compound & space group & case & theory & remark & result \\
\hline
Ba$_{3}$Zn$_{2}$P$_{4}$ & C2/m & - & r2SCAN+rVV10 & - & shear modulus of elasticity 32 GPa; modulus of elasticity 81 GPa \\
NbSb3O7 & P-1 & - & r2SCAN+rVV10 & - & atomic volume 16.0 A^3/atom \\
ordered Ba$_{0.25}$Sr$_{0.75}$O & Pm$\bar{3}$m & - & DFT-HSE06 & - & calculated E$_{g}$ 3.91 eV \\
Y$_{7}$Pt$_{3}$ & P6$_{3}$mc & temperature: 300 & PET-OMat, anharmonic (SCPH), on a structure that the potential relaxed and DFT didn't & - & static ω$_{min}$ in the supercell (SCPH, ML potential, T = 300 K) 17 cm^-1; lowest static phonon frequency among unit-cell-doubling modes at 300 K from SCPH using a machine-learning interatomic potential 23 cm^-1; anharmonicity measure σ including zero-point motion at 300 K from SCPH with a machine-learned potential 0.27; MLIP-based SCPH lattice vibrational free energy at 300 K -62.9 meV atom⁻¹; SCPH stabilisation temperature with a machine-learned force field 0.0 K; anharmonicity measure σ^A at 300 K without zero-point motion (SCPH, machine-learned potential) 0.26 \\
Y3Bi2Te & Immm & - & DFT-r2SCAN & - & net magnetic moment μ 0.00 μ_B/atom \\
Ta$_{3}$Te$_{2}$ & I4/mmm & - & DFT-r2SCAN & - & ω$_{p}$,mid/ω$_{p}$,max (principal values) 1; planar-surface α$_{s}$ 49 %; daylight transmittance at a film thickness of 10 nm 27 %; −ε$_{1}$/ε$_{2}$ at 633 nm 0.00; R(633 nm) 50 %; polarised reflectance contrast ΔR at 633 nm 11 points \\
HfSiO4 & I41/amd & - & r2SCAN with independent particles and HSE06's gap, at long wavelengths & - & independent-particle birefringence Δn in the long-wavelength limit 0.055; n(0) (IPA) 1.86 \\
GdV$_{2}$O$_{4}$ & I4$_{1}$/amd & - & DFT-HSE06 & - & atomic volume 11.4 A^3/atom \\
Ca$_{6}$Al$_{2}$O & C2/m & - & DFT-r2SCAN & - & volumetric mass density 2.14 g/cm³; E$_{compound}$ − E$_{competing}$ phases 52 meV atom⁻¹; crystal binding energy relative to isolated atoms 3.31 eV atom⁻¹; DOS at the Fermi level 0.37 per eV per atom \\
CdSnP$_{2}$ chalcopyrite & - & temperature: 300, mass of: Cd, mass: 65.4 & Boltzmann equation in the hybrid HSE06, with Cd's mass set to 65.4 & - & relative coherence contribution to the lattice thermal conductivity at 300 K (BTE, HSE06, mass of one element modified) 0.71 %; 4ph share of the total scattering rate of heat-carrying phonons at 300 K (HSE06 phonon BTE, mass substitution on one element) 16.9 %; κ$_{L}$-weighted median phonon MFP at 300 K (HSE06 BTE, one element's atomic mass modified) 421.4 nm; a-axis lattice thermal conductivity at 300 K (BTE, HSE06, atomic mass of one element modified) 26.59 W m-1 K-1; lattice thermal conductivity along the b axis at 300 K from the Boltzmann transport equation in HSE06 with the atomic mass of one element changed 26.59 W m-1 K-1; c-axis lattice thermal conductivity κ$_{l}$ at T = 300 K from Boltzmann transport with the HSE06 hybrid functional and a modified mass for one element 29.67 W m-1 K-1 \\
Y$_{4}$ZrN$_{5}$ & I4/mmm & - & DFT-r2SCAN & - & bulk modulus 183 GPa \\
Ho$_{4}$RhTl & F$\bar{4}$3m & - & DFT-r2SCAN & 4f moments left out & net magnetic moment μ 0.00 μ_B/atom \\
Mg$_{2}$ZnN$_{2}$ & I4/mmm & - & DFT-HSE06 & - & calculated min. direct gap 1.46 eV; volumetric mass density 3.96 g/cm³; E$_{compound}$ − E$_{competing}$ phases 93 meV atom⁻¹ \\
CaAuP(10$\bar{1}$2) surface & P6$_{3}$/mmc & - & DFT-PBEsol & - & E$_{vac}$ − E$_{F}$ 3.60 eV \\
LiNi$_{3}$O$_{4}$ & C2/m & start: HSE06 & DFT (HSE06) & - & HSE06 band gap before the G0W0 quasiparticle correction 1.59 eV \\
CdIn5S8 & F-43m & - & DFT-r2SCAN & - & volumetric mass density 4.73 g/cm³; E$_{compound}$ − E$_{competing}$ phases 38 meV atom⁻¹; crystal binding energy relative to isolated atoms 3.37 eV atom⁻¹; DOS at the Fermi level 0.21 per eV per atom \\